Simulation summary

r2SCAN+rVV10 run on polar orthorhombic (Pca21) Hf0.5Zr0.5O2, (011) film at +1% biaxial strain, one quasi-random Hf16Zr16O64 cell, uniform polarization reversal with the polar and spacer layers swapping roles (remark: not checked against measurements) finished: energy barrier for polarization reversal = 64.9 meV per formula unit, half the switched polarization along c = 51.3 μC cm⁻², out-of-plane component of the spontaneous polarization (Ps) = 35.9 μC cm⁻²